Ta2Co5NiAl4 in No. 139 by HSE06 => E_form -0.30 eV/atom
Ca2HgI4 in R-3m, sheet, 1 layer by HSE06 (remark: doubtful: it includes the strain energy of another functional's geometry) => E_form -1.59 eV/atom
Fe3GaAl2 in No. 123 by HSE06 (remark: doubtful: it includes the strain energy of another functional's geometry) => E_form 0.14 eV/atom
HfNi2Cu in No. 139 by mBEEF (remark: doubtful: it includes the strain energy of another functional's geometry) => E_form -0.39 eV/atom
Y2Co2In in No. 127 by LDA (remark: doubtful: it includes the strain energy of another functional's geometry) => E_form -0.30 eV/atom
SrHg2InBi in No. 12 by r2SCAN => E_form -0.40 eV/atom
RbKCaH4 in I4mm by TPSS (remark: doubtful: it includes the strain energy of another functional's geometry) => E_form -0.37 eV/atom
YScNi2Zn in No. 44 by SOGGA (remark: doubtful: it includes the strain energy of another functional's geometry) => E_form -0.44 eV/atom
Ca2SnS2O2 in No. 55 by MACE-MPA-0 (machine-learned potential) => E_form -1.81 eV/atom
MnFe3Al2B4 in No. 8 by PBEsol => E_form -0.45 eV/atom
Ba2ZnAsSb in No. 11 by LDA (remark: doubtful: it includes the strain energy of another functional's geometry) => E_form -0.89 eV/atom
Sr2Cu2CoO2S2 in I4/mmm by PBEsol => E_form -1.40 eV/atom
Cd4TeSe2S in No. 8 by PBEsol => E_form -0.51 eV/atom
V5Mo in No. 65 by PET-OMat-S (machine-learned potential) => E_form -0.04 eV/atom
SrLiCuO2 in No. 115 by r2SCAN => E_form -1.89 eV/atom
Ba2Sr2IrS6 in R32 by r2SCAN => E_form -1.79 eV/atom